Simulation summary

4H-silicon carbide [P63mc, no. 186], substitutional vanadium on the Si site next to a vacant C site, 4H polytype, charge +1, spin 1, on the hexagonal site of C and the hexagonal site of Si, about C3v symmetry, nucleus: Si with 3 C at 1.86 Å, 2.95 Å from the atom with the most spin, mean of 3 alike by r2SCAN on HSE06 geometries (remark: the isotropic part lacks core polarization) -> isotropic part of the ²⁹Si hyperfine tensor -8.90 MHz, ²⁹Si anisotropic HFCC A_aniso (A∥ = A_iso + 2A_aniso) -3.23 MHz
diamond cubic silicon, Pt-S pair (Pt_{Si}–S_{Si}), charge +1, spin 1/2, about C1 symmetry, nucleus: Si with 4 Si at 2.35 to 2.37 Å, 5.92 Å from the atom with the most spin by hybrid DFT (HSE06) (remark: the isotropic part lacks core polarization) -> isotropic part of the ²⁹Si hyperfine tensor -22.5 MHz, ²⁹Si anisotropic HFCC A_aniso (A∥ = A_iso + 2A_aniso) -3.75 MHz